formula & space group & method & electron effective mass [electron masses] \\
\hline
monoclinic Sr2TbPaO6 & P2_1/c & r2SCAN & 32.00 \\
triclinic C11H8AgN5O3 & P-1 & r2SCAN+rVV10 & 5.40 \\
C8H5F3O2 & P21/c & r2SCAN+rVV10 & 10.00 \\
C16H8Br2F4N2 & P-1 & r2SCAN+rVV10 & 9.40 \\